DFT results

At the r2SCAN + T-matrix and Boltzmann transport level, a Na-on-C substitution (NaC) in 4H-SiC (4H, Na on the C(h) site, off-center (interstitial–vacancy-like), q = +2, 1 unpaired electron, 1×10²⁰ cm⁻³, no free-carrier scattering) (remark: this method missed its lab check on dopants that give free carriers; the defect's scattering is probably a little low; leaves out scattering by the defect's spin or reorientation; may not be converged in the phonon mesh) shows a lattice thermal conductivity perpendicular to the c axis at room temperature of 150 W/m-K and a lattice contribution to the thermal conductivity in the c direction at room temperature of 140 W/m-K.